Formula	Symmetry	Method	Calculated largest eigenvalue gap in the neighborhood of the Fermi level [eV]	Calculated gap between the highest occupied and lowest unoccupied levels [eV]
NaAg2SbBr6	R3	DD-RSH-CAM	4.299	4.299